Calculated properties

Cl-decorated regular Si-Si bond near the Si$_{4}$O$_{5}$N$_{2}$/Si(001) interface, 1.0 Å into the Si from interface 1 by HSE06 hybrid DFT (remark: one site in one model; not checked against measurements) => passivation reaction energy (negative if exothermic) exchanging atoms with Cl2 molecules (Fermi level at mid-gap of Si) -0.54 eV, passivation reaction energy (negative if exothermic) from HCl, releasing 1/2 H2 (Fermi level at mid-gap of Si) 0.44 eV
Si dangling bond with two Si back bonds and one O back bond near the Si(001)/Al$_{2}$O$_{3}$ interface after Cl addition, 0.6 Å into the Si from interface 1, the upper (001) face of Si against Al2O3 by HISS (remark: one site in one model; the site was built around H, so may be tight; a lower structure may be missing; not checked against measurements) => passivation reaction energy (negative if exothermic) exchanging atoms with Cl2 molecules (Fermi level at mid-gap of Si) -2.32 eV, passivation reaction energy (negative if exothermic) from HCl, releasing 1/2 H2 (Fermi level at mid-gap of Si) -1.30 eV
Cl-decorated •Si≡Si_3 center in the near-interface region of a HfSiO$_{4}$/Si(001) stack, 0.7 Å into the Si from interface 1, the upper (001) face of Si against HfSiO4 by HISS (remark: one site in one model; the site was built around H, so may be tight; a lower structure may be missing; not checked against measurements) => passivation reaction energy (negative if exothermic) exchanging atoms with Cl2 molecules (Fermi level at mid-gap of Si) -2.20 eV, passivation reaction energy (negative if exothermic) from HCl, releasing 1/2 H2 (Fermi level at mid-gap of Si) -1.18 eV
As vacancy–Cl complex in the interface region of Al$_{2}$O$_{3}$ on the As-terminated (001) surface of In$_{0.5}$Ga$_{0.5}$As, 1.1 Å into the In0.5Ga0.5As from interface 1, the upper As-terminated (001) face of In0.5Ga0.5As against Al2O3 by HSE06 hybrid DFT (remark: one site in one model; not checked against measurements) => passivation reaction energy (negative if exothermic) exchanging atoms with Cl2 molecules (Fermi level at mid-gap of In0.5Ga0.5As) -2.54 eV, passivation reaction energy (negative if exothermic) from HCl, releasing 1/2 H2 (Fermi level at mid-gap of In0.5Ga0.5As) -1.56 eV